First-principles data

CuAu-type In0.5Ga0.5P, (001) in-plane biaxial strain of -2.4% | PBE0@PBE | calculated lowest direct band-gap energy E_dir 2.539 eV; vs measured: unstrained In0.5Ga0.5P (alloy, F-43m): band gap 1.85 eV (direct)